First-principles data

HfZrO4 (Pc), Co on Hf's site, polar orthorhombic phase, Hf and Zr in alternate (001) planes, charge -2, spin 3/2, about C1 symmetry, nucleus: Zr with 7 O at 1.98 to 2.29 Å, 3.6 Å from the atom with the most spin | PBEsol on HSE06 geometries | spin-up minus spin-down electron count in the atom's Voronoi cell 0.007 electrons
hafnium silicate (HfSiO4) (I4_1/amd, No. 141), aluminum at the silicon position complexed with phosphorus at the silicon position (AlSi–PSi), charge -1, spin 1/2, about C1 symmetry, nucleus: P with 4 O at 1.60 to 1.69 Å, part of the defect and with the most spin | PBEsol on HSE06 geometries (remark: this charge is never the stable one) | spin-up minus spin-down electron count in the atom's Voronoi cell 0.441 electrons
zinc-blende Si0.5Ge0.5, manganese at the silicon position (MnSi), an ordered alloy, charge +1, spin 1, about Td symmetry, nucleus: Si with 4 Ge at 2.39 to 2.41 Å, 3.94 Å from the atom with the most spin, mean of 12 alike | hybrid DFT (HSE06) (remark: may be spin-contaminated) | spin-up minus spin-down electron count in the atom's Voronoi cell -0.022 electrons | PAW-sphere s spin population of the atom 0.001 electrons | p-orbital spin population in the atom's PAW sphere -0.008 electrons | d-orbital spin population in the atom's PAW sphere -0.002 electrons
4H-SiC (P63mc), B on C's site next to Mg on Si's site, 4H polytype, charge -2, spin 1/2, on the quasi-cubic site of C and the quasi-cubic site of Si, about C3v symmetry, nucleus: Si with 1 B at 1.89 Å and 3 C at 1.89 to 1.92 Å, 1.89 Å from the atom with the most spin, mean of 3 alike | PBEsol on HSE06 geometries | spin-up minus spin-down electron count in the atom's Voronoi cell 0.021 electrons
α-quartz SiO2 (P3221), Ga on Si's site next to interstitial Cu, charge -1, spin 1/2, about C1 symmetry, nucleus: Cu with 2 O at 1.96 to 2.29 Å and 1 Si at 2.34 Å, part of the defect and with the most spin | r2SCAN on HSE06 geometries (remark: this charge is never the stable one) | spin-up minus spin-down electron count in the atom's Voronoi cell 0.357 electrons
cubic diamond (carbon), substitutional zinc dopant (ZnC), charge 0, spin 1, about C2v symmetry, nucleus: C with 4 C at 1.53 to 1.55 Å, 4.53 Å from the atom with the most spin, mean of 4 alike | r2SCAN on HSE06 geometries | spin-up minus spin-down electron count in the atom's Voronoi cell 0.017 electrons
wurtzite GaN (P63mc), As on N's site next to Fe on Ga's site, charge +1, spin 2, about C3v symmetry, nucleus: Ga with 4 N at 1.92 to 1.98 Å, 2.85 Å from the atom with the most spin, mean of 3 alike | r2SCAN on HSE06 geometries (remark: may be spin-contaminated) | spin-up minus spin-down electron count in the atom's Voronoi cell 0.003 electrons
hexagonal lanthanum oxide (P-3m1, No. 164), chromium at the lanthanum position (CrLa), charge -1, spin 2, about C1 symmetry, nucleus: La with 7 O at 2.34 to 2.96 Å, 3.98 Å from the atom with the most spin | PBEsol on HSE06 geometries | spin-up minus spin-down electron count in the atom's Voronoi cell 0.006 electrons
beta-silicon nitride (P6_3/m, No. 176), silicon antisite on the nitrogen site complexed with titanium at the silicon position (SiN–TiSi), charge +3, spin 1, on the N site with 3 Si at a mean 1.74 Å, about Cs symmetry, nucleus: Si with 4 N at 1.70 to 1.76 Å, 2.8 Å from the atom with the most spin | hybrid DFT (HSE06) | spin-up minus spin-down electron count in the atom's Voronoi cell 0.009 electrons | d-orbital spin population in the atom's PAW sphere 0.003 electrons
o-hafnium oxide (Pca2_1, No. 29), silicon at the hafnium position complexed with yttrium at the hafnium position (SiHf–YHf), charge 0, spin 1/2, about C1 symmetry, nucleus: Hf with 7 O at 1.99 to 2.24 Å, 1.99 Å from the atom with the most spin | DD-PBE0 on HSE06 geometries (remark: a lower, rearranged state exists; the electron may be partly the host's own) | spin-up minus spin-down electron count in the atom's Voronoi cell -0.014 electrons
baddeleyite (zirconia), nitrogen at the oxygen position complexed with nitrogen at the oxygen position (NO–NO), charge +2, spin 1, on the O site with 3 Zr at a mean 2.09 Å and the O site with 3 Zr at a mean 2.09 Å, about C1 symmetry, nucleus: Zr with 5 O at 2.03 to 2.17 Å and 2 N at 2.23 to 2.38 Å, 2.23 Å from the atom with the most spin | PBEsol on HSE06 geometries (remark: the ground state is unsure) | spin-up minus spin-down electron count in the atom's Voronoi cell 0.111 electrons
gallium phosphide (GaP), silicon at the gallium position complexed with a gallium vacancy (SiGa–VGa), charge 0, spin 1, about Cs symmetry, nucleus: P with 4 Ga at 2.36 to 2.39 Å, 3.85 Å from the atom with the most spin, mean of 2 alike | DD-PBE0 on HSE06 geometries | spin-up minus spin-down electron count in the atom's Voronoi cell 0.040 electrons